Relaxed structures from a DFT study of V on Hf's site at the I2 stacking fault on (0001) in Hf (P63/mmc)

They can include metastable forms and reference structures, such as a clean host or a free molecule. Learned potentials proposed many of the starting structures, and made any amorphous part.

A guest at one site (Hf119V, net moment 1.9 μB), relaxed in r2SCAN:
120
Lattice="9.5955 -5.54 0 0 11.08 0 -1.5993 -0.9233 25.3368" pbc="T T T"
Hf 6.4 -3.692 2.475
Hf 1.582 -0.884 2.475
Hf 4.806 -0.886 2.475
Hf 8.009 -0.932 2.475
Hf 0.025 1.812 2.475
Hf 6.388 1.825 2.475
V 3.292 1.901 2.477
Hf 1.636 4.605 2.475
Hf 4.774 4.62 2.475
Hf 7.984 4.61 2.475
Hf 0.003 7.388 2.475
Hf 3.197 7.402 2.475
Hf 4.795 -2.759 4.982
Hf 8.005 -2.776 4.984
Hf -0.021 -0.012 5.001
Hf 3.188 0.034 4.955
Hf 6.41 -0.01 4.995
Hf 1.623 2.744 4.955
Hf 4.775 2.757 4.955
Hf 7.985 2.762 4.986
Hf 0.008 5.532 4.982
Hf 6.385 5.534 4.986
Hf 3.196 5.556 4.995
Hf 1.599 8.32 4.984
Hf 6.398 -3.692 7.515
Hf 1.605 -0.921 7.519
Hf 4.791 -0.92 7.516
Hf 7.996 -0.922 7.523
Hf 3.197 1.846 7.492
Hf 0.005 1.851 7.519
Hf 6.393 1.85 7.519
Hf 1.598 4.609 7.516
Hf 4.799 4.611 7.519
Hf 7.995 4.616 7.527
Hf 0.001 7.387 7.515
Hf 3.199 7.386 7.523
Hf 4.797 -2.77 10.064
Hf 7.995 -2.771 10.066
Hf -0.001 -0.001 10.068
Hf 3.197 -0.002 10.065
Hf 6.396 -0.002 10.067
Hf 1.597 2.77 10.065
Hf 4.798 2.77 10.065
Hf 7.995 2.768 10.066
Hf 0 5.54 10.064
Hf 3.196 5.54 10.067
Hf 6.395 5.54 10.066
Hf 1.597 8.309 10.066
Hf 7.996 -4.616 12.636
Hf 3.198 -1.845 12.635
Hf 6.397 -1.847 12.634
Hf 1.599 0.923 12.634
Hf 4.798 0.923 12.635
Hf 7.996 0.923 12.636
Hf 0.001 3.692 12.635
Hf 3.199 3.693 12.635
Hf 6.396 3.693 12.634
Hf 1.599 6.463 12.634
Hf 4.797 6.463 12.636
Hf 0 9.233 12.636
Hf 6.395 -3.694 15.183
Hf 1.598 -0.924 15.183
Hf 4.797 -0.925 15.182
Hf 7.994 -0.925 15.183
Hf -0.001 1.846 15.183
Hf 3.197 1.846 15.181
Hf 6.395 1.846 15.183
Hf 1.597 4.616 15.182
Hf 4.796 4.616 15.183
Hf 7.994 4.616 15.183
Hf -0.001 7.385 15.183
Hf 3.196 7.386 15.183
Hf 7.997 -4.616 17.721
Hf 3.198 -1.847 17.722
Hf 6.397 -1.846 17.722
Hf 1.6 0.923 17.726
Hf 4.797 0.924 17.722
Hf 7.997 0.923 17.723
Hf 0 3.693 17.722
Hf 3.199 3.693 17.722
Hf 6.398 3.694 17.722
Hf 1.6 6.463 17.722
Hf 4.798 6.464 17.723
Hf 0.001 9.233 17.721
Hf 6.396 -3.696 20.244
Hf 1.598 -0.924 20.244
Hf 4.794 -0.924 20.241
Hf 7.998 -0.924 20.245
Hf -0.001 1.846 20.244
Hf 3.197 1.846 20.244
Hf 6.395 1.843 20.244
Hf 1.597 4.614 20.241
Hf 4.793 4.617 20.244
Hf 7.996 4.617 20.241
Hf -0.003 7.387 20.244
Hf 3.198 7.388 20.245
Hf 8.001 -4.613 22.774
Hf 3.191 -1.843 22.778
Hf 6.398 -1.846 22.769
Hf 1.598 0.923 22.8
Hf 4.793 0.927 22.774
Hf 7.997 0.923 22.78
Hf -0.001 3.685 22.778
Hf 3.199 3.687 22.774
Hf 6.396 3.693 22.765
Hf 1.6 6.464 22.769
Hf 4.798 6.464 22.78
Hf 0.006 9.236 22.774
Hf 3.196 -3.682 25.296
Hf 6.407 -3.699 25.294
Hf 1.587 -0.889 25.321
Hf 4.811 -0.933 25.281
Hf 0.024 1.819 25.321
Hf 3.174 1.833 25.322
Hf 6.385 1.839 25.292
Hf -1.591 4.608 25.296
Hf 1.598 4.633 25.281
Hf 4.786 4.61 25.292
Hf 7.974 4.604 25.275
Hf 0 7.398 25.294

A guest at one site (Hf119V, net moment 2 μB), relaxed in r2SCAN:
120
Lattice="9.5955 -5.54 0 0 11.08 0 -1.5993 -0.9233 25.3368" pbc="T T T"
Hf 1.572 -0.922 2.443
Hf -0.013 1.822 2.443
Hf 8.028 4.635 2.437
Hf 6.378 -3.684 2.483
Hf 4.789 -0.918 2.467
Hf 7.997 -0.937 2.468
Hf 3.205 1.851 2.469
Hf 6.406 1.853 2.462
Hf 1.6 4.606 2.467
Hf 4.808 4.621 2.462
Hf -0.001 7.366 2.483
Hf 3.188 7.394 2.468
Hf 4.794 -2.77 4.992
Hf 7.997 -2.773 4.987
Hf -0.005 -0.003 4.955
Hf 3.19 -0.005 4.98
Hf 6.396 -0.001 4.98
Hf 1.591 2.765 4.98
Hf 4.793 2.767 4.984
Hf 7.992 2.777 4.981
Hf -0.002 5.536 4.992
Hf 3.198 5.54 4.98
Hf 6.401 5.533 4.981
Hf 1.597 8.312 4.987
Hf 6.397 -3.695 7.525
Hf 1.6 -0.923 7.522
Hf 4.796 -0.921 7.521
Hf 7.994 -0.924 7.524
Hf 0 1.847 7.522
Hf 3.197 1.846 7.522
Hf 6.399 1.846 7.521
Hf 1.601 4.614 7.521
Hf 4.798 4.618 7.521
Hf 7.996 4.616 7.521
Hf -0.001 7.388 7.525
Hf 3.196 7.385 7.524
Hf 4.796 -2.771 10.07
Hf 7.994 -2.772 10.07
Hf -0.002 -0.001 10.063
Hf 3.196 -0.001 10.069
Hf 6.395 -0.001 10.069
Hf 1.597 2.768 10.069
Hf 4.795 2.768 10.068
Hf 7.993 2.769 10.07
Hf -0.002 5.539 10.07
Hf 3.196 5.539 10.069
Hf 6.394 5.538 10.07
Hf 1.597 8.309 10.07
Hf 7.995 -4.618 12.638
Hf 3.198 -1.848 12.64
Hf 6.396 -1.847 12.64
Hf 1.598 0.923 12.638
Hf 4.797 0.923 12.639
Hf 7.995 0.922 12.638
Hf -0.001 3.693 12.64
Hf 3.197 3.693 12.639
Hf 6.396 3.692 12.64
Hf 1.599 6.462 12.64
Hf 4.796 6.463 12.638
Hf -0.002 9.233 12.638
Hf 6.395 -3.696 15.186
Hf 1.596 -0.925 15.187
Hf 4.795 -0.924 15.188
Hf 7.995 -0.924 15.186
Hf -0.003 1.844 15.187
Hf 3.195 1.845 15.187
Hf 6.394 1.844 15.186
Hf 1.597 4.614 15.188
Hf 4.794 4.615 15.186
Hf 7.994 4.615 15.19
Hf -0.003 7.387 15.186
Hf 3.197 7.386 15.186
Hf 7.996 -4.618 17.726
Hf 3.197 -1.845 17.726
Hf 6.394 -1.848 17.723
Hf 1.598 0.922 17.725
Hf 4.799 0.923 17.727
Hf 7.994 0.924 17.722
Hf 0.001 3.691 17.726
Hf 3.199 3.694 17.727
Hf 6.397 3.693 17.726
Hf 1.597 6.462 17.723
Hf 4.798 6.461 17.722
Hf -0.001 9.234 17.726
Hf 6.398 -3.697 20.242
Hf 1.591 -0.928 20.249
Hf 7.994 -0.927 20.237
Hf -0.008 1.842 20.249
Hf 3.194 1.844 20.246
Hf 6.394 1.854 20.248
Hf 4.803 4.61 20.248
Hf -0.002 7.389 20.242
Hf 3.194 7.387 20.237
Hf 4.797 -0.924 20.251
Hf 1.599 4.617 20.251
Hf 7.991 4.614 20.273
Hf 7.982 -4.643 22.796
Hf 6.398 -1.861 22.772
Hf 3.189 -1.841 22.773
Hf 1.606 0.927 22.771
Hf 4.807 0.93 22.778
Hf 7.995 0.902 22.756
Hf 0 3.682 22.773
Hf 3.209 3.698 22.778
Hf 6.43 3.712 22.803
Hf 1.588 6.471 22.772
Hf 4.778 6.473 22.756
Hf -0.03 9.234 22.796
Hf 6.381 -3.723 25.284
Hf 1.588 -0.911 25.284
Hf 4.802 -0.925 25.284
Hf 7.994 -0.934 25.284
V -1.43 -0.826 25.283
Hf 0.005 1.831 25.284
Hf 3.212 1.855 25.284
Hf 6.446 1.863 25.284
Hf 1.6 4.622 25.284
Hf 4.837 4.651 25.284
Hf -0.034 7.387 25.284
Hf 3.188 7.39 25.284

A guest at one site (Hf119V, net moment 2 μB), relaxed in r2SCAN:
120
Lattice="9.5955 -5.54 0 0 11.08 0 -1.5993 -0.9233 25.3368" pbc="T T T"
Hf 1.576 -0.896 2.44
Hf 0.012 1.813 2.44
Hf 8.017 4.629 2.439
Hf 6.383 -3.685 2.477
Hf 4.787 -0.919 2.465
Hf 7.998 -0.935 2.463
Hf 3.219 1.858 2.483
Hf 6.408 1.852 2.468
Hf 1.598 4.605 2.465
Hf 4.808 4.623 2.468
Hf 0 7.371 2.477
Hf 3.189 7.394 2.463
Hf 4.795 -2.772 4.989
Hf 8.002 -2.774 4.98
Hf -0.001 0 4.956
Hf 3.192 -0.004 4.984
Hf 6.395 -0.002 4.979
Hf 1.592 2.767 4.984
Hf 4.798 2.77 4.993
Hf 7.994 2.775 4.984
Hf -0.003 5.539 4.989
Hf 3.196 5.539 4.979
Hf 6.4 5.536 4.984
Hf 1.599 8.317 4.98
Hf 6.399 -3.693 7.524
Hf 1.6 -0.924 7.522
Hf 4.798 -0.921 7.522
Hf 7.995 -0.926 7.521
Hf 0 1.847 7.522
Hf 3.197 1.846 7.525
Hf 6.4 1.846 7.523
Hf 1.601 4.615 7.522
Hf 4.798 4.619 7.523
Hf 7.996 4.616 7.523
Hf 0.001 7.388 7.524
Hf 3.196 7.387 7.521
Hf 4.797 -2.771 10.07
Hf 7.995 -2.771 10.07
Hf -0.002 -0.001 10.063
Hf 3.197 -0.001 10.07
Hf 6.396 -0.001 10.069
Hf 1.598 2.769 10.07
Hf 4.796 2.769 10.07
Hf 7.995 2.77 10.07
Hf -0.001 5.54 10.07
Hf 3.197 5.539 10.069
Hf 6.396 5.539 10.07
Hf 1.598 8.31 10.07
Hf 7.996 -4.618 12.639
Hf 3.199 -1.847 12.64
Hf 6.397 -1.846 12.64
Hf 1.599 0.923 12.638
Hf 4.798 0.923 12.64
Hf 7.996 0.923 12.638
Hf 0 3.694 12.64
Hf 3.198 3.693 12.64
Hf 6.397 3.693 12.639
Hf 1.6 6.463 12.64
Hf 4.797 6.464 12.638
Hf -0.001 9.234 12.639
Hf 6.396 -3.695 15.186
Hf 1.597 -0.924 15.186
Hf 4.797 -0.924 15.188
Hf 7.994 -0.923 15.187
Hf -0.002 1.845 15.186
Hf 3.196 1.845 15.186
Hf 6.396 1.846 15.187
Hf 1.598 4.616 15.188
Hf 4.797 4.616 15.187
Hf 7.994 4.616 15.19
Hf -0.002 7.386 15.186
Hf 3.197 7.385 15.187
Hf 7.996 -4.617 17.726
Hf 3.199 -1.845 17.726
Hf 6.396 -1.849 17.727
Hf 1.598 0.923 17.722
Hf 4.8 0.922 17.726
Hf 7.997 0.925 17.723
Hf 0.002 3.692 17.726
Hf 3.199 3.696 17.726
Hf 6.398 3.694 17.726
Hf 1.597 6.464 17.727
Hf 4.8 6.463 17.723
Hf -0.001 9.233 17.726
Hf 6.403 -3.698 20.25
Hf 1.593 -0.927 20.245
Hf 7.994 -0.924 20.242
Hf -0.007 1.843 20.245
Hf 3.199 1.847 20.237
Hf 6.395 1.852 20.246
Hf 4.801 4.613 20.246
Hf -0.001 7.394 20.25
Hf 3.197 7.385 20.242
Hf 4.796 -0.925 20.252
Hf 1.597 4.616 20.252
Hf 7.996 4.616 20.273
Hf 8.008 -4.652 22.8
Hf 6.399 -1.859 22.777
Hf 3.188 -1.842 22.775
Hf 1.62 0.935 22.756
Hf 4.809 0.929 22.773
Hf 7.997 0.907 22.763
Hf -0.001 3.682 22.775
Hf 3.209 3.7 22.773
Hf 6.419 3.706 22.801
Hf 1.59 6.471 22.777
Hf 4.784 6.472 22.763
Hf -0.025 9.261 22.8
Hf 6.391 -3.733 25.284
Hf 1.571 -0.889 25.284
Hf 4.793 -0.926 25.284
Hf 7.997 -0.938 25.284
Hf 0.015 1.805 25.284
Hf 6.418 1.843 25.284
Hf 3.209 1.853 25.284
Hf 1.595 4.614 25.284
Hf 4.805 4.636 25.284
V 7.891 4.556 25.284
Hf -0.038 7.401 25.284
Hf 3.186 7.395 25.284

A guest at one site (Hf119V, net moment 2 μB), relaxed in r2SCAN:
120
Lattice="9.5955 -5.54 0 0 11.08 0 -1.5993 -0.9233 25.3368" pbc="T T T"
Hf 6.392 -3.693 2.476
Hf 1.593 -0.909 2.475
Hf 4.814 -0.895 2.476
Hf 8.006 -0.928 2.475
V 3.03 1.749 2.478
Hf 0.01 1.834 2.475
Hf 6.359 1.811 2.475
Hf 1.632 4.616 2.476
Hf 4.748 4.601 2.475
Hf 7.981 4.607 2.475
Hf -0.002 7.381 2.476
Hf 3.199 7.397 2.475
Hf 4.795 -2.758 4.987
Hf 8.003 -2.777 4.987
Hf -0.009 -0.005 4.988
Hf 3.209 0.023 4.962
Hf 6.414 -0.011 5.002
Hf 1.625 2.767 4.962
Hf 4.764 2.75 4.954
Hf 7.985 2.764 4.981
Hf 0.009 5.532 4.987
Hf 6.386 5.533 4.981
Hf 3.198 5.56 5.002
Hf 1.597 8.319 4.987
Hf 6.395 -3.694 7.516
Hf 1.604 -0.92 7.516
Hf 4.795 -0.922 7.523
Hf 7.998 -0.924 7.527
Hf 0.006 1.849 7.516
Hf 3.202 1.849 7.491
Hf 6.39 1.852 7.518
Hf 1.599 4.613 7.523
Hf 4.799 4.607 7.518
Hf 7.999 4.618 7.52
Hf -0.001 7.385 7.516
Hf 3.199 7.389 7.527
Hf 4.798 -2.771 10.068
Hf 7.995 -2.772 10.065
Hf -0.001 -0.001 10.067
Hf 3.197 -0.002 10.066
Hf 6.398 0 10.069
Hf 1.597 2.77 10.066
Hf 4.798 2.77 10.066
Hf 7.995 2.768 10.065
Hf -0.001 5.541 10.068
Hf 3.199 5.54 10.069
Hf 6.395 5.54 10.065
Hf 1.597 8.31 10.065
Hf 7.997 -4.617 12.635
Hf 3.199 -1.845 12.635
Hf 6.397 -1.846 12.636
Hf 1.6 0.924 12.634
Hf 4.798 0.923 12.635
Hf 7.996 0.924 12.637
Hf 0.001 3.693 12.635
Hf 3.199 3.693 12.635
Hf 6.396 3.693 12.635
Hf 1.6 6.463 12.636
Hf 4.799 6.463 12.637
Hf 0 9.234 12.635
Hf 6.396 -3.694 15.184
Hf 1.598 -0.924 15.182
Hf 4.797 -0.925 15.183
Hf 7.995 -0.924 15.184
Hf -0.001 1.846 15.182
Hf 3.197 1.846 15.183
Hf 6.396 1.846 15.183
Hf 1.598 4.616 15.183
Hf 4.797 4.615 15.183
Hf 7.995 4.616 15.183
Hf -0.001 7.386 15.184
Hf 3.197 7.386 15.184
Hf 7.997 -4.616 17.723
Hf 3.199 -1.846 17.722
Hf 6.397 -1.847 17.722
Hf 1.6 0.924 17.727
Hf 4.799 0.924 17.722
Hf 7.997 0.924 17.723
Hf 0.001 3.693 17.722
Hf 3.2 3.694 17.722
Hf 6.398 3.694 17.723
Hf 1.599 6.464 17.722
Hf 4.799 6.463 17.723
Hf 0.001 9.234 17.723
Hf 6.397 -3.697 20.245
Hf 1.598 -0.924 20.244
Hf 4.796 -0.922 20.241
Hf 7.997 -0.923 20.243
Hf -0.001 1.845 20.244
Hf 3.197 1.846 20.244
Hf 6.395 1.844 20.245
Hf 1.599 4.615 20.241
Hf 4.795 4.616 20.245
Hf 7.996 4.617 20.243
Hf -0.003 7.388 20.245
Hf 3.199 7.387 20.243
Hf 8.003 -4.613 22.778
Hf 3.196 -1.845 22.772
Hf 6.4 -1.848 22.767
Hf 1.603 0.925 22.802
Hf 4.791 0.929 22.777
Hf 7.996 0.922 22.779
Hf 0 3.69 22.772
Hf 3.201 3.684 22.777
Hf 6.4 3.695 22.774
Hf 1.6 6.466 22.767
Hf 4.797 6.463 22.779
Hf 0.007 9.237 22.778
Hf 3.196 -3.68 25.292
Hf 6.405 -3.7 25.292
Hf 1.611 -0.898 25.317
Hf 4.815 -0.934 25.275
Hf 0.028 1.844 25.317
Hf 3.165 1.827 25.323
Hf 6.386 1.841 25.297
Hf -1.589 4.608 25.292
Hf 1.599 4.637 25.275
Hf 4.787 4.609 25.297
Hf 7.988 4.612 25.29
Hf -0.001 7.397 25.292

A guest at one site (Hf119V, net moment 2.2 μB), relaxed in r2SCAN:
120
Lattice="9.5955 -5.54 0 0 11.08 0 -1.5993 -0.9233 25.3368" pbc="T T T"
Hf 6.398 -3.69 2.488
Hf 1.607 -0.917 2.487
Hf 4.799 -0.921 2.481
Hf 8.004 -0.922 2.474
Hf 0.009 1.851 2.487
Hf 3.207 1.852 2.506
Hf 6.393 1.855 2.487
Hf 1.602 4.617 2.481
Hf 4.803 4.609 2.487
Hf 8.003 4.621 2.48
Hf 0.003 7.386 2.488
Hf 3.204 7.393 2.474
Hf 4.797 -2.76 5.004
Hf 8.005 -2.771 5.001
Hf -0.009 -0.005 4.999
Hf 3.211 0.028 5.024
Hf 6.42 -0.011 4.983
Hf 1.629 2.767 5.024
Hf 4.768 2.753 5.034
Hf 7.991 2.771 5.002
Hf 0.008 5.534 5.004
Hf 6.395 5.535 5.002
Hf 3.201 5.566 4.983
Hf 1.603 8.319 5.001
Hf 6.395 -3.693 7.529
Hf 1.591 -0.904 7.526
Hf 4.818 -0.891 7.525
Hf 8.007 -0.929 7.534
Hf 0.012 1.83 7.526
V 3.049 1.761 7.515
Hf 6.376 1.808 7.521
Hf 1.637 4.619 7.525
Hf 4.753 4.618 7.521
Hf 7.977 4.606 7.532
Hf -0.001 7.385 7.529
Hf 3.198 7.399 7.534
Hf 3.205 0.014 10.029
Hf 1.614 2.769 10.029
Hf 4.778 2.759 10.016
Hf 4.805 -2.755 10.068
Hf 8.007 -2.784 10.07
Hf -0.016 -0.009 10.07
Hf 6.42 -0.011 10.081
Hf 7.985 2.756 10.063
Hf 0.016 5.539 10.068
Hf 6.379 5.537 10.063
Hf 3.201 5.566 10.081
Hf 1.592 8.326 10.07
Hf 7.994 -4.618 12.637
Hf 3.203 -1.832 12.619
Hf 6.403 -1.848 12.641
Hf 1.606 0.927 12.606
Hf 4.797 0.928 12.612
Hf 8.006 0.926 12.641
Hf 0.015 3.691 12.619
Hf 3.202 3.691 12.612
Hf 6.385 3.687 12.608
Hf 1.601 6.469 12.641
Hf 4.805 6.471 12.641
Hf -0.002 9.232 12.637
Hf 6.4 -3.692 15.185
Hf 1.6 -0.919 15.171
Hf 4.8 -0.919 15.173
Hf 8.004 -0.925 15.179
Hf 0.004 1.846 15.171
Hf 3.199 1.847 15.164
Hf 6.396 1.849 15.172
Hf 1.604 4.617 15.173
Hf 4.799 4.615 15.172
Hf 7.99 4.613 15.176
Hf 0.003 7.389 15.185
Hf 3.201 7.394 15.179
Hf 8.002 -4.615 17.714
Hf 3.202 -1.844 17.712
Hf 6.401 -1.843 17.715
Hf 1.605 0.927 17.71
Hf 4.801 0.927 17.711
Hf 7.999 0.925 17.715
Hf 0.004 3.695 17.712
Hf 3.203 3.694 17.711
Hf 6.401 3.696 17.711
Hf 1.604 6.465 17.715
Hf 4.801 6.465 17.715
Hf 0.004 9.238 17.714
Hf 6.4 -3.692 20.236
Hf 1.601 -0.921 20.234
Hf 4.8 -0.921 20.234
Hf 7.999 -0.922 20.237
Hf 0.003 1.847 20.234
Hf 3.2 1.848 20.234
Hf 6.399 1.848 20.235
Hf 1.602 4.618 20.234
Hf 4.8 4.618 20.235
Hf 7.998 4.618 20.236
Hf 0.002 7.388 20.236
Hf 3.2 7.389 20.237
Hf 8.001 -4.613 22.767
Hf 3.202 -1.843 22.766
Hf 6.4 -1.845 22.767
Hf 1.603 0.926 22.77
Hf 4.802 0.927 22.766
Hf 8 0.927 22.768
Hf 0.005 3.694 22.766
Hf 3.203 3.696 22.766
Hf 6.401 3.696 22.767
Hf 1.602 6.465 22.767
Hf 4.803 6.465 22.768
Hf 0.005 9.236 22.767
Hf 3.204 -3.69 25.287
Hf 6.4 -3.695 25.291
Hf -1.595 -0.92 25.287
Hf 1.601 -0.922 25.29
Hf 4.799 -0.919 25.287
Hf 0.002 1.848 25.29
Hf 3.201 1.848 25.29
Hf 6.398 1.846 25.29
Hf -1.594 4.62 25.287
Hf 1.603 4.616 25.287
Hf 4.797 4.619 25.29
Hf 0 7.391 25.291

A guest at one site (Hf119V, net moment 1.6 μB), relaxed in r2SCAN:
120
Lattice="9.5955 -5.54 0 0 11.08 0 -1.5993 -0.9233 25.3368" pbc="T T T"
Hf 6.399 -3.695 2.478
Hf 1.599 -0.924 2.48
Hf 4.797 -0.92 2.483
Hf 7.993 -0.926 2.483
Hf 0 1.847 2.48
Hf 3.196 1.845 2.479
Hf 6.4 1.845 2.482
Hf 1.602 4.614 2.483
Hf 4.798 4.621 2.482
Hf 7.996 4.616 2.481
Hf 0 7.389 2.478
Hf 3.194 7.386 2.483
Hf 4.796 -2.771 4.995
Hf 7.999 -2.773 5.006
Hf -0.002 -0.001 5.027
Hf 3.193 -0.004 5.006
Hf 6.395 -0.001 5.008
Hf 1.593 2.767 5.006
Hf 4.795 2.769 4.994
Hf 7.994 2.774 5.005
Hf -0.002 5.54 4.995
Hf 3.196 5.539 5.008
Hf 6.399 5.536 5.005
Hf 1.598 8.314 5.006
Hf 6.381 -3.685 7.526
Hf 4.789 -0.928 7.54
Hf 8.003 -0.928 7.54
Hf 3.214 1.856 7.525
Hf 6.397 1.856 7.539
Hf 1.591 4.612 7.54
Hf 4.805 4.612 7.539
Hf -0.001 7.369 7.526
Hf 3.198 7.396 7.54
Hf 1.568 -0.905 7.552
Hf 0 1.811 7.552
Hf 8.026 4.634 7.551
Hf 4.798 -2.773 10.081
Hf 7.999 -2.779 10.069
V -0.004 -0.002 10.078
Hf 3.186 -0.001 10.069
Hf 6.395 -0.001 10.073
Hf 1.592 2.76 10.069
Hf 4.793 2.767 10.081
Hf 7.999 2.778 10.068
Hf -0.002 5.542 10.081
Hf 3.197 5.539 10.073
Hf 6.405 5.539 10.068
Hf 1.592 8.317 10.069
Hf 8.008 -4.624 12.608
Hf 3.212 -1.855 12.645
Hf 6.411 -1.853 12.63
Hf 1.587 0.916 12.607
Hf 4.783 0.913 12.631
Hf 7.994 0.94 12.63
Hf -0.001 3.71 12.645
Hf 3.183 3.686 12.631
Hf 6.382 3.685 12.644
Hf 1.6 6.479 12.63
Hf 4.811 6.454 12.63
Hf -0.001 9.247 12.608
Hf 6.407 -3.701 15.164
Hf 1.593 -0.922 15.16
Hf 4.799 -0.927 15.181
Hf 7.994 -0.92 15.181
Hf -0.002 1.841 15.16
Hf 3.183 1.838 15.165
Hf 6.39 1.844 15.18
Hf 1.596 4.62 15.181
Hf 4.792 4.612 15.18
Hf 7.997 4.617 15.16
Hf -0.002 7.399 15.164
Hf 3.2 7.384 15.181
Hf 7.997 -4.618 17.71
Hf 3.196 -1.845 17.714
Hf 6.396 -1.848 17.712
Hf 1.597 0.922 17.71
Hf 4.797 0.924 17.712
Hf 7.997 0.924 17.711
Hf 0 3.69 17.714
Hf 3.198 3.693 17.712
Hf 6.399 3.695 17.715
Hf 1.597 6.463 17.712
Hf 4.798 6.464 17.711
Hf 0 9.235 17.71
Hf 6.395 -3.695 20.232
Hf 1.597 -0.924 20.233
Hf 4.795 -0.925 20.234
Hf 7.994 -0.925 20.232
Hf -0.002 1.845 20.233
Hf 3.196 1.845 20.231
Hf 6.394 1.845 20.234
Hf 1.597 4.615 20.234
Hf 4.795 4.615 20.234
Hf 7.994 4.616 20.232
Hf -0.003 7.386 20.232
Hf 3.196 7.386 20.232
Hf 7.995 -4.618 22.764
Hf 3.198 -1.848 22.766
Hf 6.397 -1.846 22.765
Hf 1.6 0.924 22.763
Hf 4.797 0.923 22.765
Hf 7.996 0.922 22.764
Hf -0.001 3.694 22.766
Hf 3.198 3.692 22.765
Hf 6.398 3.694 22.765
Hf 1.6 6.464 22.765
Hf 4.796 6.464 22.764
Hf -0.001 9.233 22.764
Hf 6.395 -3.694 25.286
Hf 1.597 -0.924 25.287
Hf 4.796 -0.925 25.288
Hf 7.994 -0.925 25.288
Hf -0.002 1.845 25.287
Hf 3.196 1.846 25.287
Hf 6.395 1.846 25.286
Hf 1.597 4.616 25.288
Hf 4.796 4.615 25.286
Hf 7.994 4.616 25.292
Hf -0.002 7.386 25.286
Hf 3.196 7.386 25.288
